[G0W0@r2SCAN] Cu2GeTe3 (#44): hot-electron lifetime at 2 eV (G0W0) = 10.7 fs, G0W0 electron inelastic scattering length at 2 eV = 3.4 nm, G0W0 electron inelastic scattering length at 5 eV = 1.6 nm, G0W0 quasiparticle lifetime of holes 2 eV below the Fermi level = 4.8 fs, inelastic scattering length of holes at 2 eV in the G0W0 approximation = 0.9 nm
[PBEsol, with the gap widened to HSE06's] Al5As3Se3 (#8), carriers: holes: ion-clamped dielectric constant (E_g increased to the HSE06 value) = 6.8, static relative permittivity ε_r with the bandgap opened to match HSE06 = 9.5
[strained cells' stresses (r2SCAN+rVV10)] TlLaF4 (#123): longitudinal elastic constant c_l (input to AMSET) = 99 GPa
[r2SCAN+rVV10] ordered Mg0.75Cd0.25Se (#31): density ρ = 3.91 g/cm^3, energy relative to the most stable decomposition products = 15 meV atom⁻¹, energy of cohesion = 3.47 eV/atom
[r2SCAN meta-GGA] CaAlGe2 (#164): volume = 22.0 Å³ per atom
[r2SCANh] SrCa3La2Bi2O12 (P1): formation enthalpy = -2.63 eV/atom
[r2SCAN+rVV10] Sr2GeTe2S2 (P21/m): density ρ = 4.69 g/cm^3, energy relative to the most stable decomposition products = 17 meV atom⁻¹, energy of cohesion = 4.16 eV/atom
[r2SCAN, harmonic] Y4In2O (#139), element: O: square root of the one-axis MSD of oxygen atoms at 298 K calculated with the r²SCAN functional = 0.255 Å